First-principles data

At the r²SCAN+U level, rhombohedral bismuth iron oxide shows a theoretical gap's slope with the logarithm of the volume of 1.16 eV, a gap's slope with pressure of -10.8 meV per GPa, a theoretical least direct gap's slope with the logarithm of the volume of 1.56 eV and a growth of the moments for 1% more volume of 0.17 %.
At the r²SCAN+U level, TiTa₃O₆ (space group No. 148) shows a theoretical gap's slope with the logarithm of the volume of -0.64 eV, a gap's slope with pressure of 3.7 meV per GPa and a theoretical least direct gap's slope with the logarithm of the volume of -1.32 eV.
According to r²SCAN, GdLu3O6 (space group R3) has a theoretical gap's slope with the logarithm of the volume of 0.53 eV, a gap's slope with pressure of -3.5 meV per GPa, a theoretical least direct gap's slope with the logarithm of the volume of 0.53 eV and a growth of the moments for 1% more volume of 0.02 %.